First-principles data

Compound	Theory	Shortest distance across [Å]	Interface dipole [eV]
P21/c MoO2(10-1) on Pnma SnSe(100), fit 2	r2SCAN+rVV10	2.68	1.33
SrS(100) (Fm-3m) with a NbAu₂(11-20) (P6/mmm) overlayer	r2SCAN+rVV10	2.59	2.83